First-principles data

B-precovered Mo(110) (23.2 × 10¹⁴ B cm⁻²): N2* → 2 N* (slab cell with a surface area of 1.12 nm²) was studied in harmonic transition-state theory on RPBE//rev-vdW-DF2 (remark: the reactant is unbound in this method, so this means little), where its log10 of the forward rate constant in s⁻¹ (200 °C) equals 11.7, its log10 of the forward rate constant in s⁻¹ (300 °C) equals 12.0 and its log10 of the forward rate constant in s⁻¹ (400 °C) equals 12.2.
Within harmonic transition-state theory on rev-vdW-DF2, CH3NCCH2(ads) → CH2CNCH2(ads) + H(ads) on Al-terminated RuAl(100) (remark: this method missed its lab check on barriers; the barrier may be too low, as DFT didn't follow the whole path) is found to have a log10 of the forward rate constant in s⁻¹ (200 °C) of 3.1, a log10 of the forward rate constant in s⁻¹ (300 °C) of 4.9, a log10 of the forward rate constant in s⁻¹ (400 °C) of 6.1, a log10 of the backward rate constant in s⁻¹ (300 °C, per site at unit coverages) of 6.4 and a log10 of the reaction probability per collision from the gas (300 °C) of 0.0.
the surface reaction Ru(acac)(CO)2(ads) → Ru(CO)2(ads) + acac(ads) on Ru(10-11) (acac: acetylacetonate) was studied in harmonic transition-state theory on rev-vdW-DF2 (remark: this method missed its lab check on barriers), where its log10 of the forward rate constant in s⁻¹ (200 °C) equals -0.9, its log10 of the forward rate constant in s⁻¹ (300 °C) equals 1.4, its log10 of the forward rate constant in s⁻¹ (400 °C) equals 3.0 and its log10 of the backward rate constant in s⁻¹ (300 °C, per site at unit coverages) equals -2.3.
HCl* + O* → OH* + Cl* on an Co/Si-terminated CoSi(100) slab was studied in harmonic transition-state theory on rev-vdW-DF2 (remark: this method missed its lab check on barriers; no saddle, as the path falls straight to the products), where its log10 of the forward rate constant in s⁻¹ (200 °C, per site at unit coverages) equals 11.1, its log10 of the forward rate constant in s⁻¹ (300 °C, per site at unit coverages) equals 11.2, its log10 of the forward rate constant in s⁻¹ (400 °C, per site at unit coverages) equals 11.3 and its log10 of the backward rate constant in s⁻¹ (300 °C, per site at unit coverages) equals 2.8.
Within harmonic transition-state theory on RPBE//rev-vdW-DF2, the reaction ring-C6* → chain-C6* on Al/Rh-terminated RhAl(110) (chain-C6: a chain of bare carbon atoms, ring-C6: a ring of bare carbon atoms) is found to have a log10 of the forward rate constant in s⁻¹ (200 °C) of 9.1, a log10 of the forward rate constant in s⁻¹ (300 °C) of 9.9, a log10 of the forward rate constant in s⁻¹ (400 °C) of 10.4 and a log10 of the backward rate constant in s⁻¹ (300 °C) of -6.8.
the reaction CCHCHCCHC* → CHCCHCHC* + C* on Rh(111) precovered with 4.0 CO per nm² (1.01 nm² cell) was studied in harmonic transition-state theory on RPBE//rev-vdW-DF2, where its log10 of the forward rate constant in s⁻¹ (200 °C) equals 0.8, its log10 of the forward rate constant in s⁻¹ (300 °C) equals 3.0, its log10 of the forward rate constant in s⁻¹ (400 °C) equals 4.6 and its log10 of the backward rate constant in s⁻¹ (300 °C, per site at unit coverages) equals 2.6.
the dissociation of adsorbed SiH2Cl into adsorbed SiHCl and adsorbed H on the Si-terminated (021) surface of C49-TiSi2 (indexed with a < c < b) was studied in harmonic transition-state theory on r²SCAN+rVV10//rev-vdW-DF2 (remark: the same calculation in rev-vdW-DF2 missed its lab check on barriers; the barrier may be too low, as DFT didn't follow the whole path), where its log10 of the forward rate constant in s⁻¹ (200 °C) equals 7.1, its log10 of the forward rate constant in s⁻¹ (300 °C) equals 8.2, its log10 of the forward rate constant in s⁻¹ (400 °C) equals 8.9 and its log10 of the backward rate constant in s⁻¹ (300 °C, per site at unit coverages) equals 5.4.
the surface step Al(C2H5)3* + ScBr3* → Al(C2H5)3Br* + ScBr2* on the Al/Sc-terminated (111) face of Al3Sc was studied in harmonic transition-state theory on r²SCAN+rVV10//rev-vdW-DF2 (remark: the same calculation in rev-vdW-DF2 missed its lab check on barriers; the saddle is only one stage's, and another may be higher; DFT didn't follow the whole path), where its log10 of the forward rate constant in s⁻¹ (200 °C, per site at unit coverages) equals -4.0, its log10 of the forward rate constant in s⁻¹ (300 °C, per site at unit coverages) equals -1.3, its log10 of the forward rate constant in s⁻¹ (400 °C, per site at unit coverages) equals 0.6 and its log10 of the backward rate constant in s⁻¹ (300 °C, per site at unit coverages) equals 8.0.
Within harmonic transition-state theory on RPBE//rev-vdW-DF2, the reaction Cu(cyclo[CH2CH2CHCHCH2CHCHCH])(hfac)* → Cu(hfac)* + cyclo[CH2CH2CHCHCH2CHCHCH]* on Al-terminated θ-CuAl2(001) (hfac: hexafluoroacetylacetonate) (remark: a pose with a barely broken bond is lower; the saddle has no imaginary mode on a rigid slab; further bonds break past the saddle) is found to have a log10 of the forward rate constant in s⁻¹ (200 °C) of 1.7, a log10 of the forward rate constant in s⁻¹ (300 °C) of 3.8 and a log10 of the forward rate constant in s⁻¹ (400 °C) of 5.2.
NH3* → NH2* + H* on Ir(111) at a MeCp precoverage of 1.9 nm⁻² (slab cell with a surface area of 1.61 nm²) was studied in harmonic transition-state theory on r²SCAN+rVV10//rev-vdW-DF2 (remark: the same calculation in rev-vdW-DF2 missed its lab check on clean surfaces' barriers), where its log10 of the forward rate constant in s⁻¹ (200 °C) equals 3.2, its log10 of the forward rate constant in s⁻¹ (300 °C) equals 4.9, its log10 of the forward rate constant in s⁻¹ (400 °C) equals 6.0 and its log10 of the backward rate constant in s⁻¹ (300 °C, per site at unit coverages) equals 5.7.
the reaction cyclo[CH2CH2CH2CH2CH2]* → cyclo[CH2CH2CH2CH2CH]* + H* on Si-terminated CoSi2(111) was studied in harmonic transition-state theory on r²SCAN+rVV10//rev-vdW-DF2 (remark: the same calculation in rev-vdW-DF2 missed its lab check on barriers), where its log10 of the forward rate constant in s⁻¹ (200 °C) equals 3.4, its log10 of the forward rate constant in s⁻¹ (300 °C) equals 4.8, its log10 of the forward rate constant in s⁻¹ (400 °C) equals 5.9, its log10 of the backward rate constant in s⁻¹ (300 °C, per site at unit coverages) equals 2.0 and its log10 of the reaction probability per collision from the gas (300 °C) equals -7.6.
CH2CHCO* dissociation to CHCHCO* + H* at the (0001) surface of cobalt was studied in harmonic transition-state theory on rev-vdW-DF2 (remark: this method missed its lab check on barriers), where its log10 of the forward rate constant in s⁻¹ (200 °C) equals 10.0, its log10 of the forward rate constant in s⁻¹ (300 °C) equals 10.6, its log10 of the forward rate constant in s⁻¹ (400 °C) equals 11.0 and its log10 of the backward rate constant in s⁻¹ (300 °C, per site at unit coverages) equals 8.5.
the splitting of surface-bound CCCC into 2 surface-bound C2 fragments on aluminum-terminated Al3Ti(110) was studied in harmonic transition-state theory on optB88-vdW//rev-vdW-DF2 (remark: the same calculation in rev-vdW-DF2 missed its lab check on barriers), where its log10 of the forward rate constant in s⁻¹ (200 °C) equals 4.9, its log10 of the forward rate constant in s⁻¹ (300 °C) equals 6.5, its log10 of the forward rate constant in s⁻¹ (400 °C) equals 7.5 and its log10 of the backward rate constant in s⁻¹ (300 °C, per site at unit coverages) equals 7.4.
the dissociation of SiClN(C(CH3)(NCH3))(CH3)* into Me-amd* and SiCl* on Ni/Si-terminated NiSi(111) (Me-amd: N,N'-dimethylacetamidinate) was studied in harmonic transition-state theory on rev-vdW-DF2 (remark: this method missed its lab check on barriers; no saddle, as the path falls straight to the products), where its log10 of the forward rate constant in s⁻¹ (200 °C) equals 13.0, its log10 of the forward rate constant in s⁻¹ (300 °C) equals 13.1, its log10 of the forward rate constant in s⁻¹ (400 °C) equals 13.1 and its log10 of the backward rate constant in s⁻¹ (300 °C, per site at unit coverages) equals 5.4.
the reaction CH2CH* → CH2* + CH* on Al-terminated γ-TiAl(110) was studied in harmonic transition-state theory on rev-vdW-DF2 (remark: this method missed its lab check on barriers), where its log10 of the forward rate constant in s⁻¹ (200 °C) equals 4.6, its log10 of the forward rate constant in s⁻¹ (300 °C) equals 6.1, its log10 of the forward rate constant in s⁻¹ (400 °C) equals 7.2 and its log10 of the backward rate constant in s⁻¹ (300 °C, per site at unit coverages) equals -1.2.
the reaction H2O* + I* → HI* + OH* on Al/Ir-terminated IrAl(110) was studied in harmonic transition-state theory on optB88-vdW//rev-vdW-DF2 (remark: the same calculation in rev-vdW-DF2 missed its lab check on barriers; the saddle is mainly another motion than the bond's breaking), where its log10 of the forward rate constant in s⁻¹ (200 °C, per site at unit coverages) equals 0.4, its log10 of the forward rate constant in s⁻¹ (300 °C, per site at unit coverages) equals 2.5, its log10 of the forward rate constant in s⁻¹ (400 °C, per site at unit coverages) equals 4.0 and its log10 of the backward rate constant in s⁻¹ (300 °C, per site at unit coverages) equals 11.8.
Within harmonic transition-state theory on optB88-vdW//rev-vdW-DF2, CH3CHCH3* dissociation to CH3CCH3* + H* at the (110) surface of tungsten (remark: the same calculation in rev-vdW-DF2 missed its lab check on barriers) is found to have a log10 of the forward rate constant in s⁻¹ (200 °C) of 8.5, a log10 of the forward rate constant in s⁻¹ (300 °C) of 9.3, a log10 of the forward rate constant in s⁻¹ (400 °C) of 9.8 and a log10 of the backward rate constant in s⁻¹ (300 °C, per site at unit coverages) of 5.8.
Within harmonic transition-state theory on rev-vdW-DF2, dissociation of adsorbed SiHCl2 into adsorbed SiCl2 and an adsorbed H atom on Si-terminated MnP-type RhSi(011) (axes b < a < c) (remark: this method missed its lab check on barriers) is found to have a log10 of the forward rate constant in s⁻¹ (200 °C) of 10.1, a log10 of the forward rate constant in s⁻¹ (300 °C) of 10.7, a log10 of the forward rate constant in s⁻¹ (400 °C) of 11.1 and a log10 of the backward rate constant in s⁻¹ (300 °C, per site at unit coverages) of 9.2.
the reaction Al(C2H5)2(EtCp)* → Al(C2H5)(EtCp)* + C2H5* on Al/Co-terminated CoAl(110) was studied in harmonic transition-state theory on rev-vdW-DF2 (remark: this method missed its lab check on barriers), where its log10 of the forward rate constant in s⁻¹ (200 °C) equals 12.5, its log10 of the forward rate constant in s⁻¹ (300 °C) equals 12.5, its log10 of the forward rate constant in s⁻¹ (400 °C) equals 12.5 and its log10 of the reaction probability per collision from the gas (300 °C) equals 0.0.
the reaction CFCO* → CCO* + F* on Cu(111) was studied in harmonic transition-state theory on r²SCAN+rVV10//rev-vdW-DF2 (remark: the same calculation in rev-vdW-DF2 missed its lab check on barriers), where its log10 of the forward rate constant in s⁻¹ (200 °C) equals 8.7, its log10 of the forward rate constant in s⁻¹ (300 °C) equals 9.6, its log10 of the forward rate constant in s⁻¹ (400 °C) equals 10.2 and its log10 of the backward rate constant in s⁻¹ (300 °C, per site at unit coverages) equals -5.6.
the reaction SiH2CH2CHCH2* → CH2CHCH2* + SiH2* on Si-terminated PtSi(011) (axes b < a < c) was studied in harmonic transition-state theory on optB88-vdW//rev-vdW-DF2 (remark: the same calculation in rev-vdW-DF2 missed its lab check on barriers), where its log10 of the forward rate constant in s⁻¹ (200 °C) equals 5.9, its log10 of the forward rate constant in s⁻¹ (300 °C) equals 7.4, its log10 of the forward rate constant in s⁻¹ (400 °C) equals 8.4 and its log10 of the backward rate constant in s⁻¹ (300 °C, per site at unit coverages) equals 8.7.
Mo(NH3)F* decomposition to Mo(NH3)* + F* over Mo/N-terminated β-Mo2N(001) was studied in harmonic transition-state theory on optB88-vdW//rev-vdW-DF2 (remark: the same calculation in rev-vdW-DF2 missed its lab check on barriers), where its log10 of the forward rate constant in s⁻¹ (200 °C) equals 7.2, its log10 of the forward rate constant in s⁻¹ (300 °C) equals 8.1 and its log10 of the forward rate constant in s⁻¹ (400 °C) equals 8.7.
Within harmonic transition-state theory on RPBE//rev-vdW-DF2, the elementary step SiBrCH3(ad) → CH3(ad) + SiBr(ad) on TiSi(210) terminated by Si atoms (axis order b < c < a) is found to have a log10 of the forward rate constant in s⁻¹ (200 °C) of -1.6, a log10 of the forward rate constant in s⁻¹ (300 °C) of 1.0, a log10 of the forward rate constant in s⁻¹ (400 °C) of 2.8 and a log10 of the backward rate constant in s⁻¹ (300 °C, per site at unit coverages) of 9.6.